Calculated properties

HSE06 predicts that the boron-zinc pair (B_Si–Zn_Si) in diamond cubic Si (space group Fd-3m) (minimum-energy configuration at every charge state) (remark: the pair may not be bound) has a lowest principal elastic dipole moment at charge -2 and EF = Ev (positive sign: defect expands the lattice) of -10.6 eV, a P2 (principal elastic dipole components ordered P1 ≤ P2 ≤ P3, positive = expansive), q = -2, EF = E_VBM of -6.4 eV and a largest eigenvalue of the defect force-dipole tensor at charge -2, with the Fermi level at the valence band edge (positive when the defect expands the lattice) of -6.4 eV.
r²SCAN on HSE06 geometries predicts that a native oxygen interstitial in ordered Hf0.5Zr0.5O2 (space group Pc) (polar orthorhombic phase, Hf and Zr in alternate (001) planes, charge -1, spin 1/2, about C1 symmetry, nucleus: O with 1 O at 2.00 Å, 2 Zr at 2.07 to 2.09 Å and 1 Hf at 2.33 Å, part of the defect, 2.0 Å from the atom with the most spin) (remark: this charge is never the stable one) has an oxygen-17 quadrupole coupling constant (QCC) of -6.07 MHz and a net unpaired spin inside the atomic Voronoi polyhedron of 0.375 electrons.
r2SCAN predicts that a free-standing wire, 0.93 nm across and running along [110], of NbP (space group I41md) (Nb10P10 per period, 20 atoms in total) (remark: this method missed its lab check on elements' work functions; partly reconstructed from the ideal cut; magnetic here, unlike the bulk, perhaps spuriously) has a work function of 4.05 eV.
r2SCAN predicts that the (22-45)[1-100] symmetric tilt grain boundary of hcp Ru has a nearest-neighbor Ru-Ru distance (shortest) of 2.29 angstrom.
HSE06 predicts that interstitial Cu in rutile SnO2 (space group P42/mnm) (remark: a lower state may be missing; this method missed its lab check on levels) has a 0–0 transition energy for hole capture starting from charge state +1 of 2.30 eV, an E_rel (h⁺ capture at q = +1) of 1.18 eV, an average phonon energy ⟨ħω⟩ for hole trapping at a defect of charge +1 of 57 meV, a lower-bound estimate of the Huang–Rhys parameter S for hole trapping in charge state +1 of 20.8, a classical barrier ΔEb for non-radiative hole capture in the +1 charge state of 0.27 eV and a PL band maximum ħω_max for radiative capture of a VBM hole in charge state +1 of 1.12 eV.
rev-vdW-DF2 gives the reaction Ir(acac)3* → Ir(CH3C(O)CC(CH3)O)(acac)2* + H* on Ir(111) precovered with 23.6 B per nm² (1.61 nm² cell, acac: acetylacetonate) (remark: this method missed its lab check on clean surfaces' barriers; the surface itself rearranges; the layer rearranges into a higher form than its reference, and a lower one may exist; the search may have missed a lower arrangement of the layer) a reverse reaction barrier with respect to separately adsorbed products of 4.73 eV.
DD-r²SCAN gives silicon replacing boron in zinc-blende BN (minimum-energy configuration at every charge state) (remark: not checked against measurements) a relaxation volume ΔV_rel of the +1 charge state, Fermi energy at the valence band edge of 6.7 Å3, a relaxation volume in charge state +1 with the Fermi level at the conduction band minimum of 7.3 Å3, a strain derivative of the defect formation energy, dE_f/dε, for biaxial tension in the (001) plane, q = +1, EF at the VBM of -270 meV/% and a rate of change of formation energy with axial tensile strain, stress applied along [110] only, charge +1, electron chemical potential at the valence band maximum of -136 meV/%.
r²SCAN+rVV10 gives a shorted capacitor of tetragonal (P4mm) PbTiO3 (001) between Cr(001) electrodes (17 cation planes thick, ending in PbO, bcc Cr strained to fit the film, abrupt single-domain model, planes counted from the interface that the polarization points away from) (remark: not checked against measurements) an average Bader charge of the cations in cation plane 13 of 1.42 e, an average Bader charge of the cations in cation plane 14 of 2.28 e, an average Bader charge of the cations in cation plane 15 of 1.42 e, an average Bader charge of the cations in cation plane 16 of 2.23 e and an average Bader charge of the cations in cation plane 17 of 0.70 e.
optB88-vdW//rev-vdW-DF2 predicts that adsorbed layer of C atoms on Al-terminated theta-CuAl2(001) (slab area 1.46 × 10⁻¹⁴ cm² per cell) (remark: not checked against measurements; the surface itself rearranges; lies above a mixture of thinner and denser layers in rev-vdW-DF2) has an average formation energy per adsorbate with respect to CH4 and H2 gases, 5.5 adsorbates/nm² of 1.78 eV.
PBE0-D3(BJ)/SMD//B3LYP-D4 gives the aqueous reaction [BF4]⁻ + H2O → HF + [BF3(OH)]⁻ (1 M undissociated species in pure water, implicit solvent only) (remark: ωB97M-V favors borates' fluorination far too much, to judge by measurements; the continuum hydrates HF too weakly) a ΔG_rxn at 25 °C of 49.4 kJ/mol.
r²SCAN+rVV10 predicts that an O atom (in C10H12HfLaO3; bonded to H, Hf and La) of the adsorbed product of the step Hf-O-H* + LaCp3 → Hf-O-La(C5H5)2* + CpH (earlier: HfCl4 binds at O-H and loses Cl as HCl, then H2O replaces the grafted group's Cl with OH, releasing HCl (three times)) on (101) face of alpha-cristobalite SiO2 carrying 4.9 hydroxyls per square nanometre as single silanols (adsorbate coverage of 0.61 per nm²) (remark: the product may have lower forms) has an O-H bond distance of 0.96 angstrom, an O-Hf bond distance of 2.04 angstrom, an O-La bond distance of 2.53 angstrom and a vertical distance above the highest heavy atom of the adsorbate-free surface of 2.8 angstrom.
ωB97M-V//ωB97X-D3(BJ) gives the electron-attachment-induced cleavage of vapor-phase CCl2Br2 into neutral CCl2Br and the atomic bromine anion (remark: not checked against measurements) a thermodynamic threshold energy at 0 K of -1.03 eV.
ωB97X-D3(BJ) predicts that gaseous MnBr(CO)4⁻ (doublet, anion of: bromotetracarbonylmanganese) has a ρ_spin per CO ligand (Hirshfeld) of 0.05.
ωB97M-V/SMD//B3LYP-D4 gives the aqueous reaction Si(NH2)2F-NHSiH3 + OH⁻ (Si–N scission, SiN_x cluster model) (2 additional explicit water molecules, 1 M etchant, associative pathway, not the lowest path found) (remark: this method missed its lab check; ωB97M-V's Si-N barriers are far below those from measured etch rates) an overall free-energy barrier ΔG‡ (25 °C, largest climb from the reactants or any earlier minimum) of 49.4 kJ/mol.
HSE06 on r²SCAN geometries gives an O atom (bonded to 3 In and 1 Ga; 2.74 Å from the defect) at an O vacancy holding two H (charge +2; as one H on metal and a hydroxyl; the missing O was bonded to 2 In, 1 Ga and 1 Zn; nearest metals Ga at 1.9 Å, In at 2.2 Å, In at 2.6 Å, Zn at 2.6 Å and Zn at 3.5 Å) in reduced-density amorphous InGaZnO4 (ρ = 4.75 g cm⁻³) (remark: such values missed their lab check; a learned potential made the glass) a ¹⁷O quadrupole coupling constant (C_Q) of 2.82 MHz.
CCSD(T)//ωB97X-D3(BJ) predicts that the gas-phase dissociative ionization e⁻ + tBuNHNH2 → CH3C(CH2)(CH3)NHNH2⁺ (rearranged) + H + 2 e⁻ (parent molecule: tert-butylhydrazine) has a thermodynamic threshold energy at 0 K of 9.10 eV.